* gaseous Ti(SiCl3)Cl3, name: trichloro(trichlorosilyl)titanium: ωB97M-V//ωB97X-D3(BJ) Ti(3d) character of the attached electron's orbital at the anion's equilibrium geometry 80 %, Cl(3p) character of the attached electron's orbital at the anion's equilibrium geometry 14 %, contribution from outside the free atoms' occupied shells to the extra electron's orbital in the optimised anion 7 %, r.m.s. radius of the attached electron's orbital in the geometry-optimised anion 1.3 angstrom
* gaseous TiCl3(OCH2CF3), name: trichloro(2,2,2-trifluoroethoxo)titanium: ωB97M-V//ωB97X-D3(BJ) Ti(3d) character of the attached electron's orbital at the anion's equilibrium geometry 74 %, Cl(3p) character of the attached electron's orbital at the anion's equilibrium geometry 15 %, contribution from outside the free atoms' occupied shells to the extra electron's orbital in the optimised anion 9 %, r.m.s. radius of the attached electron's orbital in the geometry-optimised anion 1.3 angstrom